DFT results

Ge2SSe (P21/m), sheet, 1L nanosheet by rev-vdW-DF2 => mean NN distance 2.468 angstrom, vertical distance between the top and bottom atoms 2.504 angstrom, lattice parameter along the a axis 3.831 angstrom, b-axis length 4.284 angstrom
ZrN, (10-10) film, thickness ~8 Å, Hf replacing the outermost Zr atoms by PBEsol => mean NN distance 2.211 angstrom, vertical distance between the top and bottom atoms 6.814 angstrom, distance from a substituent to the closest unsubstituted atom of the slab 2.165 angstrom
In2PSb (11-20) surface (P3m1), 4.4 Å thick film by PBEsol => mean NN distance 2.560 angstrom, film thickness (nucleus to nucleus) 3.173 angstrom, shortest nearest-neighbor distance 2.486 angstrom
GaAlAs2 (100) surface (Pmn21), 6.0 Å thick film by r2SCAN => mean NN distance 2.439 angstrom, film thickness (nucleus to nucleus) 4.483 angstrom, shortest nearest-neighbor distance 2.424 angstrom
KCuS2 (100) surface (Cmcm), 10.8 Å thick film by PBEsol => mean NN distance 2.408 angstrom, film thickness (nucleus to nucleus) 8.056 angstrom, shortest nearest-neighbor distance 2.177 angstrom
In2GaP2As (11-20) surface (P3m1), 6.2 Å thick film by PBEsol => mean NN distance 2.461 angstrom, film thickness (nucleus to nucleus) 4.856 angstrom, shortest nearest-neighbor distance 2.350 angstrom
HfTi2 (11-20) surface (P-6m2), 4.7 Å thick film by PBEsol => mean NN distance 2.713 angstrom, film thickness (nucleus to nucleus) 2.770 angstrom, shortest nearest-neighbor distance 2.694 angstrom
GeSSe (P3m1), sheet, 1L nanosheet by PBE+D3(BJ) => mean NN distance 2.477 angstrom, vertical distance between the top and bottom atoms 2.911 angstrom, lattice parameter along the a axis 3.502 angstrom